BaCuAs (P63/mmc) / DFT-LDA / density of electronic states g(E) within roughly 0.4 eV on either side of the Fermi level: 0.179 states/eV per atom